DFT results

formula & space group & system & method & strain normal to the (001) plane [%] \\
\hline
TiSnBa$_2$O$_6$ & P4/mmm & (001) biaxial strain, ε = +3% & DFT-PBE & -1.901 \\
ZrSiS & P4/nmm & +1.2% biaxial strain in the (001) plane & DFT-PBEsol & -0.692 \\
Co$_3$Rh$_3$MoTi & P4mm & (001) biaxial strain, ε = +0.8% & DFT-PBEsol & -0.768 \\
chalcopyrite GaAgSe$_2$ & - & (001) biaxial strain, ε = -1.2% & DFT-PBEsol & 1.743 \\
CoFeCeGe$_2$ & I$\bar{4}$m2 & (001) biaxial strain, ε = -1% & DFT-PBEsol & 0.963 \\
rutile-type IrO$_2$ & - & (001) biaxial strain, ε = -1.5% & DFT-PBEsol & 0.988 \\
RbCuAlN2 & P-4m2 & +0.5% biaxial strain in the (001) plane & DFT-PBEsol & -0.280 \\
Ti$_2$PbSrO$_6$ & P4/mmm & (001) biaxial strain, ε = +0.5% & DFT-r2SCAN & -0.349 \\
anatase TiO$_2$ & I4$_1$/amd & (001) biaxial strain, ε = +2% & DFT-PBEsol & -2.772 \\
NbPO5 & P4/nmm & -2% biaxial strain in the (001) plane & DFT-PBE & 3.114 \\
Ni$_9$Fe$_2$Mn & P4/mmm & (001) biaxial strain, ε = -0.8% & DFT-PBEsol & 0.922 \\
Hf2AgCd & P4mm & -1.5% biaxial strain in the (001) plane & DFT-PBE & 2.125 \\
ZnCuCl$_4$ & P$\bar{4}$m2 & (001) biaxial strain, ε = -1.5% & PBE+D3(BJ) & 2.069 \\
HgMgI$_4$ & P$\bar{4}$m2 & (001) biaxial strain, ε = -1.5% & PBE+D3(BJ) & 1.928 \\
Hg$_2$STe & P$\bar{4}$m2 & (001) biaxial strain, ε = -0.5% & DFT-r2SCAN & 0.734 \\
SiO$_2$ & I4/mmm & (001) biaxial strain, ε = +1% & DFT-r2SCAN & -0.903 \\
chalcopyrite MgSiN$_2$ & - & (001) biaxial strain, ε = +2.25% & DFT-PBE & -3.495 \\
NiRuHf$_2$ & P4/mmm & (001) biaxial strain, ε = -1% & DFT-PBEsol & 0.983 \\
LiCuIn2Se4 & I-4 & -3.6% biaxial strain in the (001) plane & DFT-PBE & 4.149 \\
In6GaP5As2 & I4mm & +2.4% biaxial strain in the (001) plane & DFT-r2SCAN & -3.457 \\
Rh2Ni3Al10 & P4/mmm & +4.5% biaxial strain in the (001) plane & DFT-PBEsol & -1.815 \\
Al$_6$TaTi & P4/mmm & (001) biaxial strain, ε = -0.5% & DFT-PBE & 0.198 \\
Zr$_3$HfN$_4$ & P4/mmm & (001) biaxial strain, ε = +2.4% & DFT-PBE & -1.074 \\
tetragonal SrZrO3 & I4/mcm & -2.4% biaxial strain in the (001) plane & DFT-PBEsol & 1.351 \\
FeLiCs$_4$Br$_8$ & P4/mmm & (001) biaxial strain, ε = +3% & DFT-PBEsol & -2.458 \\
Ba2InNbO6 & P4/mmm & -1% biaxial strain in the (001) plane & DFT-PBE & 0.794 \\
NbTaTiC$_3$ & I4mm & (001) biaxial strain, ε = -0.8% & DFT-r2SCAN & 0.328 \\
W$_4$TaGeSi$_9$ & I4mm & (001) biaxial strain, ε = -1% & DFT-PBE & 0.410 \\
tetragonal perovskite TiBaO$_3$ & - & (001) biaxial strain, ε = +1% & DFT-PBE & -1.631 \\
CuAu-ordered GaAlN$_2$ & - & (001) biaxial strain, ε = -2% & DFT-PBEsol & 2.148 \\